First-principles data

Mg2RuH6 (Fm-3m) by r2SCAN+rVV10 => average volume per atom 7.9 Å³ per atom
NaAuSc6I12 (R-3), (11-20) surface by r2SCAN+rVV10 => ΔE_ads(CO) with the XC functional of this run -0.78 eV, CO bond length after adsorption 1.127 angstrom
AuInO2 (P63/mmc) by r2SCAN => bulk modulus 140 GPa
Ba10Ca4MnMo5O30 (I4/m, #87) by r2SCAN+U => maximum magnetic moment on an individual atom 4.25 μ_B, volume magnetization μ0M 0.00 T, energy gain of the FM state over the most stable alternative spin configuration -2 meV per magnetic atom
D022 VNi3 by r2SCAN => theoretical E_gap 0.00 eV
Na2ZnP2O7 (P4_2/mnm, #136) by r2SCAN => magnetic moment 0.00 μB per atom
LuAlO3 (P63/mmc) by HSE06 => theoretical E_gap 5.30 eV
Na2BiSbO6 (P21/c), (010) surface by r2SCAN => surface formation energy 1.23 J/m²
NaCuNb2S4 (P2_1/m, #11) by r2SCAN => magnetic moment 0.00 μB per atom
LiLaSi (P4/nmm, #129) by optB86b-vdW => ΔHf -0.55 eV/atom
Bi3SbSe6 (Pmc2_1, #26) by r2SCAN+rVV10 => density ρ 7.16 g/cc, ΔE vs. competing phases 13 meV atom⁻¹, energy of cohesion 3.05 eV/atom
LiAg2SbS4 (010) (Pmn2_1, #31) by r2SCAN+rVV10 => surface formation energy 0.32 J/m²
Mn2Pt2SbSe (P-4m2, #115) by r2SCAN => magnetic moment 1.51 μB per atom
K2ZnO2 (110) (I4/mmm, #139) by r2SCAN (remark: on (110), C next to K and Zn, H to K, O and Zn) => DFT-r2SCAN reaction barrier for CH4 dissociation starting from the free molecule and clean surface 1.28 eV, CH4 dissociation barrier relative to the adsorbed molecule at the r2SCAN level 1.39 eV, ETS for CH4 dissociation in r2SCAN 1.28 eV
Li3AlAs2 (Cmce) by r2SCAN => magnetic moment 0.00 μB per atom
GeTa2O6 (C2/c, #15) by r2SCAN => theoretical direct band gap 2.72 eV